- TiIr4Ga3 [Pmma, no. 51]: DFT-r2SCAN titanium electric field gradient (V_zz) -0.72 ×10²¹ V/m², quadrupole asymmetry parameter for titanium 0.33, Ti quadrupolar coupling constant C_Q (absolute value) 4.30 MHz, Ti NQR frequency ν_NQR (highest line) 0.911 MHz